Crystal  Space group  Functional  Result
tungsten nitride WN  Pnma  r²SCAN  nearest neighbours (W–N) 2.18 Å
LaY2Al6 intermetallic  P6/mmm  r²SCAN  nearest neighbours (Al–Al) 2.59 Å; nearest neighbours (Y–Al) 3.20 Å; nearest neighbours (La–Al) 3.23 Å
InOF  P41212  r²SCAN  nearest neighbours (In–O) 2.06 Å; nearest neighbours (In–F) 2.23 Å
Y3HfIr4 intermetallic  P4/mmm  r²SCAN  nearest neighbours (Hf–Ir) 2.79 Å; nearest neighbours (Y–Ir) 2.93 Å